clean Ag(100) surface after uptake of 6.0 O atoms/nm², simulation cell with a 1.33 nm² cross-section parallel to the surface by r²SCAN+rVV10 (remark: from a provisional projection) => average O–Ag ICOHP of added O bonded to 5 Ag -1.52 eV, mean O-Ag bond order (ICOBI) for added O bonded to 5 Ag 0.22